Crystal; Space group; Case; experimental value; Theory; Remark; Formation enthalpy [eV/atom]
tetragonal BaRh2Zn2; I4/mmm; -; -; r2SCAN+SOC; doubtful: it includes the strain energy of another functional's geometry; -0.32
orthorhombic FeIr2Rh; Pmm2; -; -; HSE06 hybrid DFT; "not the ground state; doubtful: it includes the strain energy of another functional's geometry"; -0.12
hexagonal FePtMn6; P-6m2; -; -; PET-OMat-S (machine-learned potential); -; -0.09
Ca5Zn4Ga; P4/mmm; -; -; r2SCAN+SOC; doubtful: it includes the strain energy of another functional's geometry; -0.28
Cr2TiHf2N5; Imm2; -; -; DFT (PBEsol); -; -1.40
monoclinic Cu3AgCd2I8; C2; -; -; HSE06 hybrid DFT; -; -0.60
monoclinic Cd2Zn4STe4Se; Cm; -; -; r2SCAN meta-GGA; -; -0.62
monoclinic NbSnPb; Cc; -; -; r2SCAN meta-GGA; -; -0.01
tetragonal In3Te; P4/mmm; -; -; BLYP; doubtful: it includes the strain energy of another functional's geometry; -0.05
Hf3Zr2S5Se5; Cm; -; -; rev-vdW-DF2; -; -1.54
monoclinic BiSb3S8; Cm; -; -; rev-vdW-DF2; -; -0.36
monoclinic Bi2Sb2STe5; P2/m; -; -; rVV10; -; -0.20
CaLaPdAu; F-43m; -; -; DFT (PBEsol); -; -0.73
orthorhombic WMoTe4; Cmm2; atomically thin sheet, 1 layer; -; rVV10; -; 0.03
Bi3SbTe2; C2/c; -; -; vdW-DF-cx; doubtful: it includes the strain energy of another functional's geometry; -0.06
orthorhombic BaPbMgF6; Cmcm; -; -; r2SCAN meta-GGA; -; -3.58
tetragonal TiNbSe; P4/nmm; -; -; r2SCAN+rVV10; -; -0.88
V7Sn; I4/mmm; -; -; r2SCAN meta-GGA; -; -0.05
monoclinic K2CoF2Br2; C2/m; -; -; DFT (PBEsol); -; -1.78
rhombohedral In2Ga3Al2P7; R3m; -; -; r2SCAN meta-GGA; -; -0.52
CoSe2; Fd-3m; -; CoSe2 (Pa-3): formation enthalpy -92.5 kJ/mol, or -0.32 eV/atom (298.15 K, from cell measurements at 343 to 431 K, electrochemical cell); HSE06 hybrid DFT; doubtful: it includes the strain energy of another functional's geometry; -0.23
monoclinic Pd8Bi3P; Cm; -; -; DFT (PBEsol); -; -0.31
monoclinic MgHgZn2S4; Cm; -; -; DFT (PBEsol); -; -0.79
monoclinic Co4PdNi3; C2/m; -; -; DFT (PBEsol); -; 0.04
hexagonal HfZrAl; P6_3/mmc; -; -; HSE06 hybrid DFT; -; -0.34
monoclinic Pb4CdTeSSe3; Pm; -; -; r2SCAN meta-GGA; doubtful: it includes the strain energy of another functional's geometry; -0.61
rhombohedral Ga7AlP2Sb6; R3m; -; -; r2SCAN+D3(BJ)-ATM+SOC; doubtful: it includes the strain energy of another functional's geometry; -0.24
RuRh3; I4/mmm; -; -; vdW-DF3-opt2; doubtful: it includes the strain energy of another functional's geometry; 0.03
orthorhombic BaInGaO4; Imma; -; -; r2SCAN+D4; doubtful: it includes the strain energy of another functional's geometry; -2.17
monoclinic Al4S4TeSe; Cm; -; -; r2SCAN+D3(BJ); -; -1.06
Ta4Nb4Cr12CoNi3; C2/m; -; -; SevenNet-l3i5 (machine-learned potential); -; -0.16
Ta2Mo2C3; C2/m; -; -; r2SCAN-L; doubtful: it includes the strain energy of another functional's geometry; -0.41